First-principles data

The W_{Ge}× defect in tetragonal CoWGe₂Si₂ (P4/mmm) (24-atom cell) was studied in rMS-RPBEl, where its electronic density of states near the Fermi level (within about 0.4 eV) equals 0.348 states/eV per atom.